Simulation summary

| crystal | case | method | remark | smallest bonded Ti–O distance [Å] | largest bond length d(Ti–O) [Å] | d(Ti–F_ads) [Å] |
|---|---|---|---|---|---|---|
| bare rutile TiO2(110) | surface Ti atom (bonded to 5 O, and to F of the adsorbate; 1.2 Å below the adsorbate-free surface's top heavy atom; one of 2 alike) beside reacted MoF6 (split into F4MoO (with O from the slab, on O and Ti) and 2 × F (on Ti)), coverage 0.87 per nm² | r2SCAN+rVV10 | other products may be lower | 1.78 | 2.10 | 1.98 |